DFT results

[LDA+U] Cu3VSe3Te [R3m]: lowest optical phonon frequency at Γ (imaginary shown as negative) = 66.06 cm^-1
[PET-OMAD-S (machine-learned potential)] Al2SnS [I-42d]: lowest optical phonon frequency at Γ (imaginary shown as negative) = 55.02 cm^-1
[r²SCAN] Ga₂Al₃O₈ [C2/m], -2% biaxial strain in the (010) plane: lowest optical phonon frequency at Γ (imaginary shown as negative) = 160.9 cm^-1
[MACE-MPA-0 (machine-learned potential)] ilmenite-type calcium tin oxide: lowest optical phonon frequency at Γ (imaginary shown as negative) = 142.6 cm^-1
[HSE] V₂Rh₃ [Immm]: lowest optical phonon frequency at Γ (imaginary shown as negative) = 101.3 cm^-1
[WC] zinc telluride [P6₄22], +2.25% uniaxial strain along [0001]: lowest optical phonon frequency at Γ (imaginary shown as negative) = 43.49 cm^-1
[PET-OMat-S (machine-learned potential)] ordered Mg₀.₄Zn₀.₆ [R3̄m]: lowest optical phonon frequency at Γ (imaginary shown as negative) = 52.91 cm^-1
[r²SCAN] Li₂CdGeSe₂Te₂ [Fmm2]: lowest optical phonon frequency at Γ (imaginary shown as negative) = 43.33 cm^-1